Simulation summary

N35Si65 glass (ρ = 2.270 g/cm³)
functional: r2SCAN+rVV10
remark: a learned potential made the glass; this method failed its lab check; its conductivities tend to be low
kAF (T = 600 K): 0.875 W/(m·K)

amorphous Sn79Si13Zn8 oxide
functional: r2SCAN+rVV10
remark: a learned potential made the glass
dielectric constant (electronic part): 3.96
ε(0): 15.2

amorphous Si24S53Se13Te10
functional: r2SCAN with HSE06's shift
remark: a learned potential made the glass; this method failed a lab check: Tauc gap, between like materials
theoretical optical gap E_opt from Tauc extrapolation: 1.690 eV

HfO2-La2O3-Y2O3-SiO2 glass (molar ratio 65.4:11.7:11.7:11.1)
functional: r2SCAN+rVV10
remark: a learned potential made the glass
dielectric constant (electronic part): 4.07
ε(0): 20.6

S43Ge29Sb28 glass
functional: r2SCAN with HSE06's shift
remark: a learned potential made the glass
refractive index at 1550 nm: 3.885

amorphous Hf57Ta29Zr14 oxide
functional: r2SCAN+rVV10
remark: a learned potential made the glass
specific heat capacity in the harmonic approximation at 100 K: 0.124 J/g·K
specific heat capacity in the harmonic approximation at 150 K: 0.184 J/g·K
specific heat capacity in the harmonic approximation at 200 K: 0.230 J/g·K
specific heat capacity in the harmonic approximation at 250 K: 0.266 J/g·K
specific heat capacity in the harmonic approximation at 300 K: 0.292 J/g·K
specific heat capacity in the harmonic approximation at 400 K: 0.326 J/g·K

amorphous B42N36Si22 at 2.821 g/cm³
functional: r2SCAN+rVV10
remark: a learned potential made the glass
specific heat capacity in the harmonic approximation at 500 K: 1.16 J/g·K
specific heat capacity in the harmonic approximation at 600 K: 1.26 J/g·K

Bi2O3-Nb2O5 glass (molar ratio 58:42)
functional: r2SCAN+rVV10
remark: a learned potential made the glass
dielectric constant (electronic part): 4.95
ε(0): 32.6

amorphous Ge33As23Se44
functional: r2SCAN with HSE06's shift
remark: a learned potential made the glass
refractive index at 1550 nm: 3.223

amorphous Si54Mg40B6 oxide
functional: r2SCAN+rVV10
remark: a learned potential made the glass
Cahill-Pohl lower limit to the thermal conductivity at 300 K: 1.1 W/(m·K)
Cahill minimum lattice thermal conductivity κ_min at high temperature: 1.3 W/(m·K)
vL: 6.06 km s⁻¹
shear wave speed: 3.52 km s⁻¹

Si0.51Sr0.3Zr0.19O1.26N0.29 glass
functional: r2SCAN+rVV10
remark: a learned potential made the glass
Cahill-Pohl lower limit to the thermal conductivity at 300 K: 0.96 W/(m·K)
Cahill minimum lattice thermal conductivity κ_min at high temperature: 1.1 W/(m·K)
vL: 5.44 km s⁻¹
shear wave speed: 3.03 km s⁻¹

non-crystalline Ni54Ti27Zr19
functional: r2SCAN
remark: a learned potential made the glass
specific heat capacity in the harmonic approximation at 100 K: 0.244 J/g·K
specific heat capacity in the harmonic approximation at 150 K: 0.315 J/g·K
specific heat capacity in the harmonic approximation at 200 K: 0.349 J/g·K
specific heat capacity in the harmonic approximation at 250 K: 0.366 J/g·K
specific heat capacity in the harmonic approximation at 300 K: 0.377 J/g·K
specific heat capacity in the harmonic approximation at 400 K: 0.388 J/g·K

SiO2-CaO-GeO2 glass (molar ratio 57:27:16)
functional: r2SCAN
remark: a learned potential made the glass
εs: 6.607

O66.67Te33.33 glass, sodium interstitial (Na(i)), arithmetic mean over sites
functional: HSE06
remark: this method failed its lab check; a learned potential made the glass; the carrier often lies away from the defect
(+/0) thermodynamic transition level above the valence band edge: 3.11 eV
(+/0) thermodynamic transition level below the conduction band edge: 0.82 eV

HfO2-TiO2-SrO glass (molar ratio 75:16:9)
functional: r2SCAN+rVV10
remark: a learned potential made the glass
specific heat capacity in the harmonic approximation at 100 K: 0.130 J/g·K
specific heat capacity in the harmonic approximation at 150 K: 0.192 J/g·K
specific heat capacity in the harmonic approximation at 200 K: 0.242 J/g·K
specific heat capacity in the harmonic approximation at 250 K: 0.278 J/g·K
specific heat capacity in the harmonic approximation at 300 K: 0.306 J/g·K
specific heat capacity in the harmonic approximation at 400 K: 0.340 J/g·K

Al2O3-ZrO2-MgO glass (molar ratio 42.9:37.1:20)
functional: r2SCAN+rVV10
remark: a learned potential made the glass
specific heat capacity in the harmonic approximation at 100 K: 0.204 J/g·K
specific heat capacity in the harmonic approximation at 150 K: 0.348 J/g·K
specific heat capacity in the harmonic approximation at 200 K: 0.471 J/g·K
specific heat capacity in the harmonic approximation at 250 K: 0.568 J/g·K
specific heat capacity in the harmonic approximation at 300 K: 0.643 J/g·K
specific heat capacity in the harmonic approximation at 400 K: 0.742 J/g·K